Calculated properties

[r2SCAN+rVV10] TcBr3Cl in No. 9: size of the Cl NMR quadrupolar coupling CQ = 31.8 MHz, position of the highest-frequency peak in the chlorine NQR spectrum = 16.0 MHz
[r2SCAN meta-GGA] Nb4Co2N in No. 227: dNN(Nb–N) = 2.17 Å, dNN(Nb–Co) = 2.51 Å
[r2SCAN meta-GGA] Fe3Ni4Ir in No. 12: bulk modulus K = 215 GPa
[r2SCAN meta-GGA] CaCeCu2Ge2 in No. 164: Vzz(Ca) = -1.06 ×10²¹ V/m², EFG asymmetry parameter η at the Ca site = 0.06, size of the Ca NMR quadrupolar coupling CQ = 1.04 MHz, position of the highest-frequency peak in the calcium NQR spectrum = 0.223 MHz, Vzz(Cu) = 7.57 ×10²¹ V/m², EFG asymmetry parameter η at the Cu site = 0.01
[r2SCAN meta-GGA] FrTaN2 in No. 227: energy offset between the first and second valence bands = 0.00 eV
[r2SCAN meta-GGA] SiO2 (silica) in No. 140: avg. Bader charge (Si) = 3.38 e, avg. Bader charge (O) = -1.69 e
[r2SCAN meta-GGA] MgHfPt4Si2 in No. 38: σ_abs/V for a small spherical nanoparticle in water at λ = 400–700 nm = 12 μm²/μm³, σ_abs/V for a small spherical nanoparticle in water at λ = 700–1350 nm = 4.6 μm²/μm³
[r2SCAN meta-GGA] Y2NiAg in No. 123: mean imaginary part of the interband dielectric function from 800 to 2500 nm = 17